Within MACE-MPA-0 (machine-learned potential), Ba3SrO3 (R3m) is found to have a shear modulus (Hill average) of 10.75 GPa, a Young's modulus (Hill average) of 28.20 GPa, a highest zone-centre vibration of the computed cell of 326.1 cm⁻¹, an energy of mixing from Ba4O3 and Sr4O3 in the P-43m structure of 1.484 meV/atom, a Poisson's ratio (Hill average) of 0.312 and a longitudinal speed of sound in a polycrystal of 3.085 km/s.

A substitutional Br impurity at the Ge site (4-fold site) in Al6Ge5 (R-3c) (site fraction 1/20) was studied in mBEEF (remark: doubtful: it includes the strain energy of another functional's geometry), where its substitution energy equals 1.7 eV.